Computed values

formula, symmetry, functional, remark, result
Ca2FeTaO6, P21/c, r2SCAN+U, -, "sizes of spin moments (with spin-orbit coupling, Fe) 4.02 μB"
monoclinic CaNb₄O₈, "Cm, #8", r²SCAN, -, elastic constant (C11) 304 GPa; elastic constant (C12) 119 GPa; elastic constant (C13) 117 GPa; elastic constant (C22) 322 GPa; elastic constant (C23) 114 GPa; elastic constant (C33) 294 GPa
monoclinic C₆H₉N₃O₅S, "Cc, #9", r2SCAN+rVV10, -, elastic constant (C44) 6.8 GPa; elastic constant (C55) 4.9 GPa; elastic constant (C66) 6.7 GPa; elastic constant (C15) -0.7 GPa; elastic constant (C25) 1.4 GPa; elastic constant (C35) 2.3 GPa
monoclinic Sr₆Sb₂AsP, "P2₁/c, #14", r2SCAN+rVV10, -, mean Bader charge (Sr) 1.40 e; mean Bader charge (Sb) -2.09 e; mean Bader charge (As) -2.09 e; mean Bader charge (P) -2.12 e
tetragonal Ba₂AgGa₄Sn₃, "P4̄m2, #115", r²SCAN, -, density 6.46 g/cm³
rhombohedral Ta₂Nb₃Ru₃, "R3m, #160", r²SCAN, -, volume 16 Å³ per atom
monoclinic Ca₂Ir₂Al, "C2/c, #15", r²SCAN, "metallic, and in good metals electrons carry most of the heat", bulk over shear modulus 2.44; longitudinal sound speed 4.28 km/s; transverse sound speed 2.20 km/s; mean sound speed 2.47 km/s; Debye temperature 267 K; minimum lattice thermal conductivity 0.64 W/(m K)
rhombohedral BiFeF₆, "R3̄, #148", r2SCAN+U, -, bulk over shear modulus 0.83; longitudinal sound speed 2.76 km/s; transverse sound speed 1.88 km/s; mean sound speed 2.05 km/s; Debye temperature 246 K; minimum lattice thermal conductivity 0.59 W/(m K)
monoclinic HfAu₄In, "C2/m, #12", r²SCAN, -, quadrupole coupling size (In) 154 MHz; highest NQR line (In) 23.5 MHz
tetragonal RuPd₂Pt, "P4mm, #99", r²SCAN, -, shear modulus 97.6 GPa; Young's modulus 257 GPa; Poisson ratio 0.32; density 14.5 g/cm³; hydrostatic bulk modulus 235 GPa; universal anisotropy index 0.23
monoclinic Tl₂ZrW₃O₁₂, "C2, #5", r²SCAN, -, electron density of states mass 4.2 m_e; effective density of conduction states at 300 K 2.2e+20 per cm³; distance to the next conduction band 0.42 eV; hole mass 3.4 m_e; hole density of states mass 8.3 m_e; effective density of valence states at 300 K 6e+20 per cm³
orthorhombic Zn₂Te₃O₇(TeO₃), "Pnma, #62", r²SCAN, -, volume 15 Å³ per atom
cubic Ni₂Au, "Fd3̄m, #227", r²SCAN, -, nearest neighbours (Ni–Ni) 2.38 Å; nearest neighbours (Ni–Au) 2.79 Å
cubic MnTh₆Cl₁₅, "Im3̄m, #229", r2SCAN+rVV10, -, states at Fermi level with spin-orbit coupling 0.29 per eV per atom
orthorhombic Sc₂Rh₅Sb, "Pbam, #55", r²SCAN, -, mean Bader charge (Sc) 1.60 e; mean Bader charge (Rh) -0.70 e; mean Bader charge (Sb) 0.28 e
Sr8Cu3In4N5, Immm, r²SCAN, -, bulk modulus 54 GPa